First-principles data

[Hf(OH)6]²⁻(aq) + HF(aq) ⇌ [HfF(OH)5]²⁻(aq) + H2O by PBE0-D3(BJ)/SMD//B3LYP-D4 with no outer waters (remark: not checked against measurements, and ωB97M-V/SMD's mean absolute error on binding constants is 8.1 log units) => common logarithm of the reaction equilibrium constant at 25 °C 13.9
gaseous Ti(NMe2)3(OSiH3) by PBE0-D3(BJ) => μ 1.88 D, highest occupied molecular orbital (HOMO) energy -6.18 eV, calculated HOMO/LUMO gap, ΔEH-L 5.66 eV, ZPE 719.3 kJ/mol, S⦵(298 K) 607 J/(mol K), harmonic ν̃ of the most intense IR band 969 cm⁻¹